Calculated properties

According to r²SCAN+rVV10, the etch step (*O)2Si(OH)2 + HF(g) + H2O(g) → (*O)2SiF(OH) + H2O(g) + H2O(g) (HF replacing OH, with H2O as the proton's relay) on α-quartz SiO2(0001) with 9.7 geminal silanols per nm² (1.44 nm² cell) (remark: not checked against measurements) has a co-adsorption energy of both molecules before reaction (negative if bound) of -1.08 eV, a reaction energy (from the separated reactants to the separated products) of -0.12 eV, a reaction energy (from the separated reactants to the adsorbed products, before desorption) of -1.31 eV and a desorption energy of both gaseous products of 1.20 eV. According to HSE06 on r²SCAN geometries (VASP), Ge_Ga at the (111) extrinsic stacking fault in cubic GaAs (#216) (q = +1) (remark: not checked against measurements; uncertain by about 0.005 eV from the potential step across the fault) has a segregation energy (on the site nearest the fault plane, negative if bound, from the side of the polar fault on which the guest's energy is lower) of -0.004 eV and a segregation energy (on the lowest site near the fault, negative if bound, from the side of the polar fault on which the guest's energy is lower) of -0.005 eV. According to HSE06-D3(BJ)//r²SCAN+rVV10 with a ωB97M-V cluster correction, the etch step (*GeH)(*Si)2SiH + HF(g) → (*GeH)(*Si)SiHF + *SiH (HF breaking the Si-Si back bond) on Si0.5Ge0.5(100)-(2×1), with one H on each dimer atom (at the Si that starts bonded to H at 1.49, Si at 2.35, Si at 2.36 and Ge at 2.46 Å, whose 2.36 Å bond breaks, 1.22 nm² cell) (remark: r2SCAN+rVV10 missed its lab check on barriers; one random arrangement of the alloy) has an activation barrier (from the adsorbed state) of 1.81 eV, a transition-state energy (relative to the separated reactants) of 1.61 eV and a reverse barrier of 2.26 eV. At the ωB97X-D3(BJ) level, gaseous IrS⁺ (quintet, cation of: iridium monosulfide) shows a Hirshfeld charge on the Ir atom of 0.74 e, a Hirshfeld charge on the S atom of 0.26 e, a Hirshfeld spin population on the Ir atom of 2.62 and a Hirshfeld spin population on the S atom of 1.38. According to HSE06 on r²SCAN+rVV10 geometries, wurtzite-type Al0.83Sc0.17N with indium substituted on 8.33% of the cation sites (stress-free, one Al36Sc8In4N48 SQS, most favourable unconstrained ferroelectric reversal path identified in a cell of 48 f.u.) (remark: not checked against measurements) has a switching barrier of 77.6 meV per formula unit. At the RPBE on r²SCAN+rVV10 geometries level, isolated Ir atom on a suspended pristine 1T-PtS2 monolayer (remark: the same calculation in r2SCAN+rVV10 missed its lab check) shows a binding energy (at its deepest site, against the free atom, positive if bound) of 3.90 eV and an energy relative to the free atom (at the transition state for passing through) of -0.80 eV. At the HSE06//r²SCAN+rVV10 level, the reaction H(surface) + 1/2 F2(g) → F(surface) + 1/2 H2(g) on H-terminated Si(100)-(2×1), one H per dimer atom, after substituting F for 1.7 H per nm² (lateral cell area of 1.18 nm²) (remark: r2SCAN+rVV10 missed its lab check on metals) shows a mean reaction energy (from zero up to this coverage) of -3.74 eV. At the ωB97X-D3(BJ) level, the formation of CrO(CH3O)(OH)Cl2 from CrO2Cl2 and CH3OH via gas-phase addition shows a Hirshfeld charge on the Cr in the first reactant of 0.70 e, a H-O distance (reacting bond in the second reactant) of 0.96 Å and a H-O Mayer bond order (reacting bond in the second reactant) of 0.98. At the ωB97M-V/C-PCM//B3LYP-D4 level, the aqueous reaction H3PO4 + Zn(OH)(OIn(OH)2(H2O))(H2O)2 → Zn(OH)(OP(O)(OH)2)(H2O)2 + In(OH)3(H2O) (1 M undissociated species in pure water, implicit solvent only) (remark: checked against only a few measurements) shows a Gibbs energy of reaction at 25 °C of 21.3 kJ/mol. At the B3LYP-D4/C-PCM with no outer waters level, the uncharged aqueous species [Zr(SO3)(OH)2(H2O)4] (dodecahedral, singlet, ligand bound by 2 O; ligand, in any protonation state: sulfite) shows a O-H bond length of the most positive H of 0.971 Å, a zero-point energy of 356.2 kJ/mol and a coordination number of Zr of 8. According to HISS, Pd on Si's site in β-Si3N4 (P63/m) (net spin 2 μB at charge -2 and 1 μB at charge -3) (remark: such values missed their lab check) has a relaxation energy (charge -2, from the geometry of charge -3) of 1.05 eV, a Huang Rhys factor (charge -2, from the geometry of charge -3) of 36, an effective phonon energy (charge -2, along the -2/-3 configuration coordinate) of 24 meV, a relaxation energy (charge -3, from the geometry of charge -2) of 0.73 eV, a Huang Rhys factor (charge -3, from the geometry of charge -2) of 27 and an effective phonon energy (charge -3, along the -2/-3 configuration coordinate) of 21 meV. According to HSE, Mg/Si co-substituted wurtzite GaN with cation-site fractions of 8.33% Mg and 8.33% Si (zero pressure, one Ga40Mg4Si4N48 SQS) (remark: not checked against measurements) has an electromechanical coupling kt² of 1.7 %. At the r²SCAN + defect scattering theory level, iron at an interstitial site in cubic CoSi2 (#225) (remark: not checked against measurements) shows a residual resistivity in the dilute limit of 7.27 μΩ cm per at.%. At the optB88-vdW//rev-vdW-DF2 level, RuO adsorbed on the Ru(0001) surface precovered with 23.6 × 10^14 B atoms/cm² (simulation cell of 1.02 nm² in the surface plane) (remark: the same calculation in rev-vdW-DF2 missed its lab check on clean surfaces; the surface itself rearranges; the layer has a lower arrangement that the search missed; the search may have missed a lower arrangement of the layer) shows a formation energy (against Ru(s), H2O(g) and H2(g)) of -0.95 eV and a change in adsorption energy from the clean surface (positive if weaker) of -2.04 eV. At the r²SCAN + spin-orbit coupling + Boltzmann transport with a constant relaxation time level, antiperovskite Y3AlC (after r2SCAN structural relaxation) (remark: the same calculation in r2SCAN missed its lab check on Hall coefficients for a constant mean free path; its Fermi surface is small, so slight doping could change this greatly) shows an ordinary weak-field Hall coefficient at 295 K (negative if electron-like) of -271 ×10⁻¹⁰ m³/C. According to r²SCAN+rVV10, Br-for-Se substitution in a freestanding 1T-phase ZrSe2 monolayer has a most stable charge with Fermi level in mid gap of 1 e. According to ωB97M-V/SMD//B3LYP-D4, TS2 of the aqueous GeH2(SiH3)-SiH3 + H2O reaction assisted by NH3 (Ge–Si cleavage, cluster model of SiGe) (3 further explicit waters, etchant at 1 mol/L, direct path with no adduct; at this point: H transfer) has an intrinsic atomic orbital charge on the central Ge of 0.63 e and an intrinsic atomic orbital charge on the leaving Si of 0.03 e. At the HSE06 ΔSCF on r²SCAN+rVV10 geometries level, an N atom (bonded to 2 C and Si; one of 2 alike) of gaseous bis(dimethylamino)silane (SiH2(NMe2)2) (gas phase, single molecule) shows a core-level N 1s binding energy (from the vacuum level, calibrated to one measured line) of 404.03 eV and a core-level N 1s binding-energy shift (relative to N bonded to 3 H in gaseous NH3) of -1.49 eV. According to binary-encounter-Bethe (BEB) theory on Hartree-Fock orbitals with an ωB97M-V threshold, gaseous ZrCl3(acac) (name: (acetylacetonato)trichlorozirconium) (remark: not checked against measurements; Hartree-Fock's electronic state may differ from DFT's) has a peak total electron-impact ionization cross section of 25.4 Å² and an electron energy at the peak of the ionization cross section of 79 eV. According to r²SCAN on r²SCAN+rVV10 geometries, a self-supporting (001)-cut sheet of tetragonal anatase (I41/amd) TiO2 made up of 6 layers of cations ((2×2) surface cell of 57 Å², 1 NH3 adsorbed per side) (remark: not checked against measurements; sensitive to the arrangement of H) has a magnitude of the difference between its faces' vacuum levels of 0.00 eV. At the RPBE level, a single Cu adatom at a B step (with a triangular microfacet), with Ni in every second site of its edge, of Cu(111) (remark: the same calculation in r2SCAN+rVV10 missed its lab check on barriers; the added element's arrangement is assumed) shows a hopping barrier on the upper terrace of 0.065 eV, a hopping barrier along the step's foot of 0.370 eV, a barrier for descending the step by a hop, from its upper edge of 0.376 eV, a Ehrlich-Schwoebel barrier by a hop (descent saddle less terrace saddle) of 0.186 eV, a barrier for descending the step by exchange, from its upper edge of 0.322 eV and a Ehrlich-Schwoebel barrier by exchange (descent saddle less terrace saddle) of 0.132 eV. At the r²SCAN level, an extra Sr atom in hydrogenated amorphous silicon nitride (SiN:H) with 20% H (charge 0, mean over cells) (remark: the glass is a bond-switching model) shows a Bader charge of Sr (at the transition state of migration) of 1.60 e, a net spin moment (at the transition state of migration) of 0 μB, a distance from Sr to its nearest atom (at the transition state of migration) of 2.23 Å and a strain energy of the glass (at the transition state of migration) of 6.88 eV. At the ωB97M-V//ωB97X-D3(BJ) level, gaseous AlH2(OEt) (name: ethoxodihydridoaluminium) shows a change in the cation's energy on relaxing from the neutral's geometry of -0.72 eV. According to r²SCAN+rVV10, ZrO2:Ce in the polar orthorhombic phase at 12.5% cation substitution, the dopants filling adjacent (100) cation planes in turn (Zr28Ce4O64 supercell, zero stress) has an effective coordination number of Ce of 6.7, a mean bond length of Ce of 2.265 Å, an effective coordination number of Zr of 6.7, a mean bond length of Zr of 2.152 Å, an effective coordination number of O of 3.4 and a mean bond length of O of 2.161 Å. At the LAK on r²SCAN geometries level, an O atom (bonded to 1 In and 3 Zn; 3.32 Å from the defect) at an O vacancy (charge 0; the missing O was bonded to 4 Zn; nearest metals Zn at 1.5 Å, Zn at 1.8 Å, Zn at 2.0 Å, Zn at 2.4 Å and Zn at 3.2 Å) in non-crystalline In-Zn oxide of metal composition In:Zn = 1:5 (remark: such values missed their lab check; a learned potential made the glass) shows a quadrupole coupling C_Q of ¹⁷O of -2.14 MHz. At the r²SCAN-D4//ωB97X-D3(BJ) level, the gas-phase protolysis Si(CH3)3(N(CH3)2) + CH3OH → Si(CH3)3(OCH3) + HN(CH3)2 (remark: the same calculation in ωB97M-V missed its lab check on activation energies) shows an activation enthalpy at 298 K (from separated reactants, singlet path) of 62.0 kJ/mol. According to PBE0-D3(BJ)//ωB97X-D3(BJ), the reaction of SiH2Cl2 with HCl to form SiHCl3 and H2 in the gas phase has a reaction enthalpy at 298 K of -80.9 kJ/mol. At the harmonic transition-state theory on rev-vdW-DF2 level, the reaction Ir(hfac)* → Ir* + hfac* on Ir(211) (hfac: hexafluoroacetylacetonate) (remark: this method missed its lab check on barriers; the barrier may be too low, as DFT didn't follow the whole path) shows a log10 of the forward rate constant in s⁻¹ (200 °C) of 5.3, a log10 of the forward rate constant in s⁻¹ (300 °C) of 6.7, a log10 of the forward rate constant in s⁻¹ (400 °C) of 7.6 and a log10 of the backward rate constant in s⁻¹ (300 °C, per site at unit coverages) of 6.3. At the scalar-relativistic ωB97M-V level, the zirconium–indium neutral-atom pair in isolation (lowest-energy state found, classical scattering from the repulsive branch, as a function of c.m. collision energy) (remark: not checked against measurements) shows a momentum-transfer cross section (at 100 eV) of 5.25 Å², a momentum-transfer cross section (at 300 eV) of 3.26 Å², a momentum-transfer cross section (at 1000 eV) of 1.83 Å² and a momentum-transfer cross section (at 3000 eV) of 0.982 Å². According to HSE, Sn_Ga defect in a free-standing GaTe monolayer (remark: such values missed their lab check) has a transition level above valence band (+1/0) of 1.41 eV, a transition level below conduction band (+1/0) of 0.77 eV, a transition level relative to the vacuum level (+1/0) of -4.32 eV, a transition level above valence band (0/-1) of 1.81 eV, a transition level below conduction band (0/-1) of 0.36 eV and a transition level relative to the vacuum level (0/-1) of -3.92 eV. According to LAK ΔSCF on r²SCAN geometries, an In atom (neighbours O at 2.13, 2.14, 2.16, 2.21, 2.22 and 2.38 Å; nearest metal Zn at 3.02 Å) in non-crystalline In-Zn oxide of metal composition In:Zn = 1:3 (no defects, quench #2) (remark: not checked against measurements; a learned potential made the glass) has a core-level In 3d binding-energy shift (relative to its element's mean in the defect-free film) of -0.18 eV. At the r²SCAN+rVV10 level, one NH3 molecule in amorphous Si36N22C28H54 (SiCN:H, [H] = 39 at.%) (at the minimum-energy site of one simulation cell, centre 2 Å from the closest atom of the guest-free glass, closest contact N···H = 1.90 Å) (remark: not checked against measurements; the glass is a bond-switching model) shows a solution energy (from the free gas, negative if bound) of -0.61 eV and a zero-point correction to the solution energy of 0.08 eV.